| Crystal | Space group | Theory | Result |
|---|---|---|---|
| tetragonal Ba2Zn4InSi3 | P-4m2 | r2SCAN | real part of the dielectric function at 633 nm 8.5; imaginary part of the dielectric constant at a wavelength of 633 nm 19 |
| monoclinic CaSn5Se6 | C2/m | r²SCAN+rVV10 | VB1–VB2 splitting 0.36 eV |